Computed values

interstitial C at the Σ23 (5 -14 3)/(-5 -13 6) asymmetric GB of bcc Mo, θ = 40.5°, site ranked 17 of 82 from the most stable by a learned potential, 0.66 solute atoms per nm² by r2SCAN => min. C-Mo interatomic distance, d_min 2.04 Å, Bader charge of the C solute -1.45 e, Voronoi atomic volume at the carbon solute 10.6 Å^3